Computed values

KAuCl4 (P21/c), (001) surface, 18.1 Å film; DFT (r2SCAN); mean distance to the nearest neighbour 2.445 Å; distance between the film's outermost nuclei 16.56 Å; shortest distance between two atoms 2.294 Å
Mn5Si3-type Zr5Si3 (P63/mcm, #193), Si-site Sn (Sn_Si), site fraction 1/12; PET-OMat-S (machine-learned potential); substitution energy 0.94 eV
Mg3Zn3S4Se2 (Cm, #8), neutral Mg antisite on the Se site (Mg_Se) (next to 1 Mg and 3 Zn), 36-atom supercell; r2SCAN0; theoretical widest gap near the Fermi level 2.679 eV; theoretical gap between filled and empty levels 2.679 eV
Zn2GaMg (P-1); r2SCAN+D3(BJ); density of states within about 0.4 eV of the Fermi level 0.298 states/eV per atom
MgSeO3 (Pnma), (100) surface, 5.9 Å film; DFT (PBEsol); theoretical smallest direct gap 3.412 eV
CaNbBi2O8 (Cmmm, #65), (100) slab, film thickness 10.4 Å; hybrid DFT (HSE06) (remark: doubtful: it includes the strain energy of another functional's geometry); surface energy 0.55 J/m²
LaY2ScIn4 (R-3m); r2SCAN+SOC (remark: doubtful: it includes the strain energy of another functional's geometry); formation energy -0.57 eV per atom
ZrInSn (Cmcm, #63), (001) slab, film thickness 6.2 Å; hybrid DFT (HSE06); theoretical band gap 0.00 eV
MnAlSi (P4/nmm, #129), (001) slab, film thickness 22.8 Å; DFT (PBEsol); density of states within about 0.2 eV of the Fermi level 0.612 states/eV per atom; spin polarisation near the Fermi level -42.21 %; largest spin moment on one atom 1.625 μB
α-iron disilicide, Fe-site Co (Co_Fe), 12.5% Co substitution; DFT (r2SCAN); density of states within about 0.4 eV of the Fermi level 0.289 states/eV per atom; spin polarisation near the Fermi level 49.87 %; largest spin moment on one atom 0.694 μB
AlB2P2As (I-4m2, #119), (100) slab, film thickness 3.4 Å; GW (G0W0@r2SCAN); theoretical band gap 2.77 eV
Mo3S3Se2Te (P3m1, #156), Te-site As (As_Te), site fraction 1/4; PET-OMat-S+D3(BJ) (machine-learned potential); substitution energy 0.00 eV
ThSe2Cl2 (C2/m, #12), Cl-site O (O_Cl), site fraction 1/12; r2SCAN+D3(BJ); net spin moment of the cell 1 μB; largest spin moment on one atom 0.091 μB
LaAgSe2O8 (P-3m1, #164); DFT (PBEsol); volume 16.2 Å³ per atom
MnPd2O6 (P-31m, #162), sheet, 1L; r2SCAN+rVV10; mean distance to the nearest neighbour 1.934 Å; height between the outermost atoms 1.940 Å; lattice constant a 5.148 Å
BaBi2F12 (P-1), sheet, 1 layer; PBEsol+D3(BJ); theoretical smallest direct gap 2.913 eV
Ta2IrB2 (P4/mbm, #127); DFT (PBEsol); density of states within about 0.4 eV of the Fermi level 0.480 states/eV per atom
BeZnTe2 (Cm, #8), (010) slab, film thickness 8.2 Å; hybrid DFT (HSE06); surface energy 0.32 J/m²
BaMnS2O8 (R-3), neutral Mn interstitial, 36-atom cell; hybrid DFT (HSE06) (remark: doubtful: two programs disagree under PBEsol); theoretical gap between filled and empty levels 3.635 eV; net spin moment of the cell 20 μB
TiTa3O6 (R-3, #148); r2SCAN+D3(BJ); theoretical widest gap near the Fermi level 0.707 eV; theoretical gap between filled and empty levels 0.707 eV
Ga3Al2N2P3 (I-4m2, #119), (100) slab, film thickness 3.6 Å; HSE12s (remark: doubtful: it includes the strain energy of another functional's geometry); surface energy 0.64 J/m²
Ba3Pt4Sn4 (I-43m); DFT (r2SCAN); bulk modulus 74 GPa
Cu3AsS2Se2 (Fmm2), Ge substituting for As, 1 in 4; DFT (PBEsol); substitution energy -1.06 eV
PtZn3 (Pm-3m, #221), neutral O in an interstitial position (O_i), 32-atom supercell; hybrid DFT (HSE06) (remark: doubtful); density of states within about 0.4 eV of the Fermi level 0.204 states/eV per atom
Sr5Sn2, (001) film, ca. 8 Å thick, outermost tin exchanged for aluminum; DFT (r2SCAN); density of states within about 0.2 eV of the Fermi level 0.884 states/eV per atom
SrAl2Te4, (100) film, approximately 12 Å thick, indexed in the ordered unit cell, with S on the outermost Te sites; hybrid DFT (HSE06); theoretical smallest direct gap 2.797 eV
B-type yttrium sesquioxide, O-site Si (Si_O) (site 3 of 5), site fraction 1/27; hybrid DFT (HSE06); substitution energy 10.47 eV
dinickel boride (Pnma, #62), (001) slab, film thickness 12.5 Å; r2SCAN+rVV10; density of states within about 0.2 eV of the Fermi level 0.573 states/eV per atom
iridium(VI) oxide (R-3c, #167), neutral vacancy on the Ir sublattice (V_Ir), 32-atom supercell; DFT (r2SCAN); density of states within about 0.4 eV of the Fermi level 0.452 states/eV per atom
HgGa2Po4 (I-42m), (101) surface, 11.0 Å film; DFT (PBEsol); theoretical band gap 0.51 eV
Mg5Zr3Ta (Imm2); DFT (r2SCAN); formation energy 0.07 eV per atom
Hf2TaC2N (P3m1), neutral N-on-C antisite (next to 3 Hf and 3 Ta), 54-atom cell; hybrid DFT (HSE06); density of states within about 0.4 eV of the Fermi level 0.212 states/eV per atom